ZnMnO3 (C2/m, #12) by r2SCAN with spin–orbit coupling → magnetic anisotropy constant 0.081 MJ/m³, magnetic anisotropy energy 0.026 meV per magnetic atom
La2MnFe2 (C2/m, #12) by r²SCAN → mean Bader basin volume (La) 24.9 Å³, mean Bader basin volume (Mn) 20.0 Å³, mean Bader basin volume (Fe) 21.1 Å³
AgCuF5 (P-1, #2) by r2SCAN shifted to the HSE06 gap → calculated onset above band gap 0.10 eV, onset of direct absorption at 10 per μm 2.24 eV, direct absorption at 589 nm 0.00 per μm, efficiency of an ideal solar cell 0.5 μm thick by direct absorption 18.3 %
YIrSb (Pnma, #62) by r²SCAN → states at the Fermi level per eV per atom of its element (Y 4d) 0.44, states at the Fermi level per eV per atom of its element (Ir 5d) 0.42, states at the Fermi level per eV per atom of its element (Sb 5s) 0.029, states at the Fermi level per eV per atom of its element (Sb 5p) 0.27
Hf3Po2 (I4/mmm, #139) by r2SCAN+rVV10 → field gradient Vzz (Po) 25.2 ×10²¹ V/m², field gradient's asymmetry (Po) 0.00
Ca2ZnSn2 (C2/m) by r²SCAN → volume 26 Å³/atom
TiCuGe (I4/mmm, #139) by r²SCAN → volume 14 Å³/atom
Na2CeNdSe4 (P2/m) by r2SCAN+rVV10 → net moment without the 4f moments of Nd 1 μB per formula unit, magnetisation without the 4f moments of Nd 0.054 T
Rh3In2Sb (Cmcm, #63) by r²SCAN → volume 19 Å³/atom
ScZr2Ru3 (P4/mmm, #123) by r²SCAN → states at the Fermi level per eV per atom of its element (Sc 3d) 0.24, states at the Fermi level per eV per atom of its element (Zr 4d) 0.22, states at the Fermi level per eV per atom of its element (Ru 4d) 0.20
CaGe3 (I4/mmm, #139) by r²SCAN → wavelength (dip in reflectance) 510 nm, reflectance (dip in reflectance) 58 %
LiTlCdSe3 (Cm, #8) by r2SCAN+rVV10 → volume 27 Å³/atom
Ba5Sr7 (C2/m, #12) by r²SCAN → mean Bader basin volume (Ba) 55.5 Å³, mean Bader basin volume (Sr) 62.1 Å³
Sr3Zn2Sn4 (C2/m, #12) by r²SCAN → permittivity at 633 nm (ε1) 8.4, permittivity at 633 nm (ε2) 21
BaYCuCoO5 (P4/nmm, #129) by r2SCAN+U → gap slope with pressure -4.7 meV/GPa, calculated gap slope with log volume 0.61 eV, log moment slope with log volume 0.17, hydrostatic bulk modulus 129 GPa
CuAu2F8 (P21/c, #14) by r2SCAN+U → energy above hull 0.0 meV/atom, density 6.70 g/cm³, formation energy with spin-orbit coupling -1.413 eV/atom
MgZr2TaN4 (P2/m, #10) by r²SCAN → reflectance (450 nm) 21 %, reflectance (550 nm) 72 %, reflectance (633 nm) 78 %, reflectance (650 nm) 78 %
Sr2MgIn2 (C2/m, #12) by r²SCAN → interband ε2 (0.5 eV) 44, interband ε2 (0.75 eV) 23, interband ε2 (1 eV) 20, interband ε2 (1.25 eV) 23, interband ε2 (1.5 eV) 23, interband ε2 (2 eV) 15
Nb7Ir6 (R-3m, #166) by r²SCAN → states at the Fermi level 0.81 per eV per atom
Ca2MnIr3 (R-3m, #166) by r²SCAN → bulk modulus 137 GPa
Ca3NiPt8 (R-3m) by r²SCAN → volume 18 Å³/atom
K2LiInP2 (Ibam, #72) by r2SCAN+rVV10 → distance to the next valence band 0.11 eV
BZBP (Ba3ZnB5O10(PO4)) (Pmn21, #31) by r²SCAN → mean Bader charge (Ba) 1.67 e, mean Bader charge (Zn) 1.37 e, mean Bader charge (B) 2.42 e, mean Bader charge (P) 3.85 e, mean Bader charge (O) -1.60 e
KBa3RhO6 (R-3c, #167) by r²SCAN → energy above hull 0.0 meV/atom, cohesive energy 4.83 eV/atom, density 5.84 g/cm³